We ran r2SCAN meta-GGA on a (1 0 0)-oriented Ti2Si surface (I4/mcm, #140) (12.2 Å thick film) and found that its near-Fermi-level density of states (DOS, window half-width ≈ 0.2 eV) is 0.729 states/eV per atom. When CuBaSeF (P4/nmm, #129) is calculated with r2SCAN meta-GGA, the ΔHf is -2.25 eV per atom. We ran GGA-PBEsol on a substitutional gold impurity at the nickel site (site 2 of 3) in Ni6Pd (I4/mmm, #139) (site fraction 1/30) and found that its near-Fermi-level density of states (DOS, window half-width ≈ 0.4 eV) is 1.509 states/eV per atom, its spin polarization near EF is -63.04 %, its total spin moment per cell is 19.43 μB and its highest spin moment of any atom is 0.691 μB. When a substitutional bismuth impurity at the tin site in Sn2Pd9Pt (P4/mmm, #123) (site fraction 1/4) is calculated with r2SCAN+SOC (remark: doubtful: it includes the strain energy of another functional's geometry), the substitutional energy is 1.29 eV. When a neutral Cu interstitial in Sc3Cu2Ga9 (Immm) (42-atom cell, from the pure elements) is calculated with GGA-PBEsol, the formation enthalpy is 1.23 eV. We ran BEEF-vdW on a substitutional sulfur impurity at the tellurium site in hexagonal palladium monotelluride (site fraction 1/16) and found that its substitutional energy is 0.60 eV. When a substitutional molybdenum impurity at the tin site in strontium stannate (SrSnO3) (Imma, #74) (site fraction 1/8) is calculated with LDA+U (remark: doubtful: the k-mesh, or the interpolation on it, may be too coarse), the total spin moment per cell is 1.926 μB. We ran PBE0@PBE on a (1 0 0)-oriented SnHfSr2O6 surface (I4/m, #87) (8.5 Å thick film) and found that its theoretical E_gap is 4.97 eV. When a substitutional aluminum impurity at the germanium site in CuAgSrGe2 (I-4m2, #119) (doped with 10% aluminum) is calculated with GGA-PBEsol, the near-Fermi-level density of states (DOS, window half-width ≈ 0.4 eV) is 0.341 states/eV per atom. We ran GAM on a substitutional zinc impurity at the copper site (site 2 of 2) in BiCuO2 (P-1, #2) (site fraction 1/6) (remark: doubtful: it includes the strain energy of another functional's geometry) and found that its substitutional energy is 0.49 eV. When HgSn3Zn2Mg2Te8 (C2, #5) is calculated with GGA-PBEsol, the V/N is 36.0 A^3/atom. When La6CN2 (P-1, #2) is calculated with GGA-PBEsol (remark: without LO-TO splitting), the highest phonon wavenumber at q = 0 (without LO–TO splitting) is 378 cm^-1. When the (110) surface of Ta2NbWC4 (P4mm) (11.1 Å film) is calculated with HSE06 hybrid DFT, the theoretical E_gap is 0.00 eV. When the (111) surface of Mn2Rh6B (Fm-3m) (8.9 Å film) is calculated with r2SCAN meta-GGA, the average distance from each atom to its closest neighbor is 2.183 Å, the extent of the slab's atomic coordinates along the surface normal is 6.773 Å and the shortest interatomic distance is 2.006 Å. When Sn3AuCa3Ge2 (P-62m, #189) is calculated with r2SCAN meta-GGA, the unit-cell parameter a is 7.584 Å, the length of lattice vector c is 4.458 Å, the density is 6.122 g/cc, the average distance from each atom to its closest neighbor is 2.949 Å and the shortest interatomic distance is 2.877 Å. When a (1 1 0)-oriented AgAuMn surface (I4mm, #107) (4.7 Å thick film) is calculated with GGA-PBEsol, the near-Fermi-level density of states (DOS, window half-width ≈ 0.2 eV) is 0.570 states/eV per atom, the spin polarization near EF is -37.46 % and the highest spin moment of any atom is 4.090 μB. We ran r2SCAN meta-GGA on a neutral As vacancy (site 3 of 6) in In6GaNAs6 (Cm) (42-atom cell, from the pure elements) (remark: doubtful) and found that its formation enthalpy is 2.45 eV. When Zn3S2Se (P3m1) is calculated with PBEsol+D3(BJ), the theoretical lowest direct band-gap energy E_dir is 1.446 eV. We ran vdW-DF-C09 on LiNbIrAl (F-43m) (remark: doubtful: it includes the strain energy of another functional's geometry) and found that its ΔHf is -0.63 eV per atom. When a substitutional indium impurity at the silver site (8-fold site) in CuAg4Mg5 (P4/mmm, #123) (site fraction 1/16) is calculated with r2SCAN meta-GGA (remark: doubtful), the substitutional energy is 0.29 eV. When a neutral vacancy on the thorium sublattice in PbPdTh (F-43m, #216) (pure-element reservoirs, 24-atom supercell) is calculated with GGA-PBEsol (remark: doubtful), the formation enthalpy is 4.45 eV. When Pd4Pt5IrSi5 (C2, #5) (intermediate pair configuration) is calculated with OFR2 (remark: doubtful: it includes the strain energy of another functional's geometry), the energy of the pair relative to the two isolated defects is 0.021 eV. When a substitutional palladium impurity at the vanadium site in L12 Ir3V (site fraction 1/8) is calculated with PET-OMat-S (machine-learned potential), the substitutional energy is 2.56 eV. We ran r2SCAN meta-GGA on a (1 0 1)-oriented Ir4FeRu4 surface (I4/mmm, #139) (13.6 Å thick film) and found that its magnetic moment is 0.30 Bohr magnetons per atom. We ran EAM (force field) on Cu2Pt2Co (R-3m, #166) and found that its bulk modulus B is 169 GPa. When the (100) surface of KCeSe4 (P4/nbm) (12.5 Å film) is calculated with GGA-PBEsol, the vacuum work function is 3.90 eV. We ran PBEsol+DMFT on a neutral scandium antisite on the cobalt site in SnCoSc2O6 (R3, #146) (calculated in a cell of 40 atoms) and found that its max. long-lived d moment (PM state) is 2.886 μB and its largest unscreened (instantaneous) d-shell local moment is 2.912 μB. We ran HSE06 hybrid DFT on a substitutional tin impurity at the lead site (site 1 of 4) in Pb7S5Se2 (C2/m, #12) (site fraction 1/21) and found that its theoretical largest gap near EF is 0.823 eV and its theoretical gap between the highest occupied and lowest unoccupied levels is 0.823 eV. We ran HSEsol on a neutral S vacancy (3-fold site) in CuSbS2 (P-1) (32-atom cell) and found that its theoretical largest gap near EF is 1.365 eV and its theoretical gap between the highest occupied and lowest unoccupied levels is 1.365 eV. In experiments on undoped CuSbS2 (phase not stated), the band gap is 1.55 eV (300 K, indirect, optical absorption). When a (1 1 0)-oriented PtIrSi surface (F-43m, #216) (8.0 Å thick film) is calculated with HSE06 hybrid DFT, the theoretical E_gap is 0.00 eV. When a substitutional gold impurity at the ruthenium site in AgRuSc2C (P4/mmm, #123) (site fraction 1/6) is calculated with r2SCAN meta-GGA, the unit-cell parameter a is 4.590 Å, the length of lattice vector c is 3.890 Å, the mean distance between the dopant and its 2 nearest neighbours is 2.013 Å and the relative change in volume per atom is 1.023 %. When neutral carbon at an interstitial site in Sn3Au6Pd7 (P4/mmm, #123) (pure-element reservoirs, 32-atom supercell) is calculated with r2SCAN meta-GGA (remark: doubtful: the cell's symmetry or starting geometry may have kept it from a lower structure), the formation enthalpy is 4.29 eV.